{"formula": "Al3Cu7Ru2", "sg": "P3m1, No. 156", "case": "V_Cu⁰ defect (next to 4 Al, 7 Cu and 3 Ru), supercell size: 36 atoms, reference: pure elements", "xc": "PET-OMat-S (machine-learned potential)", "ΔEf [eV]": 0.41}
{"formula": "Cd10SSe5Te4", "sg": "P1, No. 1", "case": "Cu_i⁰ defect, supercell size: 40 atoms, reference: pure elements", "xc": "HSE06", "remark": "doubtful: it includes the strain energy of another functional's geometry", "ΔEf [eV]": 1.55}
{"formula": "In4Pd2Sc3", "sg": "P-6, No. 174", "case": "Pd_Sc⁰ defect, supercell size: 27 atoms, reference: pure elements", "xc": "r²SCAN", "ΔEf [eV]": 1.44}
{"formula": "Al6PAsSb4", "sg": "P1, No. 1", "case": "P_i⁰ defect, supercell size: 48 atoms, reference: pure elements", "xc": "N12", "ΔEf [eV]": 1.78}
{"formula": "Mo3TiS5Se3", "sg": "Cm, No. 8", "case": "Se_S⁰ defect (site 2 of 5), supercell size: 24 atoms, reference: pure elements", "xc": "rVV10", "ΔEf [eV]": 0.53}
{"formula": "RuLa2Ca", "sg": "C2/m, No. 12", "case": "H_i⁰ defect, supercell size: 24 atoms, reference: pure elements", "xc": "SCAN+rVV10", "remark": "doubtful: it includes the strain energy of another functional's geometry", "ΔEf [eV]": -0.79}
{"formula": "Al3Cu3Ni2", "sg": "P-62m, No. 189", "case": "C_i⁰ defect, supercell size: 24 atoms, reference: pure elements", "xc": "r²SCAN", "ΔEf [eV]": 2.27}
{"formula": "InSc2MgN", "sg": "P4/mmm, No. 123", "case": "Mg_Sc⁰ defect, supercell size: 30 atoms, reference: pure elements", "xc": "r2SCAN+D3(BJ)", "ΔEf [eV]": 1.57}
{"formula": "Bi2AgPtO6", "sg": "R3, No. 146", "case": "V_O⁰ defect (4-fold site), supercell size: 30 atoms, reference: pure elements", "xc": "HSE06", "remark": "doubtful: it includes the strain energy of another functional's geometry", "ΔEf [eV]": 1.41}
{"formula": "Sn3Ge4", "sg": "Cm", "case": "neutral Sn vacancy (site 1 of 6), 42-atom cell, Ge-rich", "xc": "HSE06", "remark": "doubtful: it includes the strain energy of another functional's geometry", "ΔEf [eV]": 1.46}
{"formula": "Mg2Ga2S5", "sg": "P-3m1", "case": "neutral Ga vacancy, 36-atom cell, from the pure elements", "xc": "HSE06+D3(BJ)", "remark": "doubtful: it includes the strain energy of another functional's geometry", "ΔEf [eV]": 5.72}
{"formula": "Al7GaN8", "sg": "Fmm2, No. 42", "case": "V_N⁰ defect (site 2 of 5), supercell size: 64 atoms, reference: pure elements", "xc": "PBEsol+D3(BJ)", "remark": "doubtful: it includes the strain energy of another functional's geometry", "ΔEf [eV]": 4.86}
{"formula": "Ni5ZrAs", "sg": "P4/mmm, No. 123", "case": "V_Ni⁰ defect (12-fold site), supercell size: 28 atoms, reference: pure elements", "xc": "GGA-PBEsol", "ΔEf [eV]": 1.62}
{"formula": "Pd3Mn", "sg": "P63/mmc, No. 194", "case": "C_i⁰ defect, 24-atom cell, Pd-rich growth conditions", "xc": "r²SCAN", "ΔEf [eV]": 1.23}
{"formula": "NiPtCa2N", "sg": "P4/mmm, No. 123", "case": "Ca_Pt⁰ defect, supercell size: 30 atoms, reference: pure elements", "xc": "r2SCAN+rVV10", "ΔEf [eV]": 2.55}
{"formula": "SnRhZrLi", "sg": "F-43m, No. 216", "case": "V_Sn⁰ defect, supercell size: 32 atoms, reference: pure elements", "xc": "rev-vdW-DF2", "remark": "doubtful: it includes the strain energy of another functional's geometry", "ΔEf [eV]": 4.41}